{"compound": "hexagonal Zn3CuAu2Sc3(10-10) surface", "space_group": "P-62m, No. 189", "system": "t_film = 12.2 Å", "method": "PBEsol", "computed band gap [eV]": 0.00}
{"compound": "monoclinic CuIrBa(100) surface", "space_group": "C2/m, No. 12", "system": "t_film = 10.6 Å", "method": "MS1", "computed band gap [eV]": 0.00}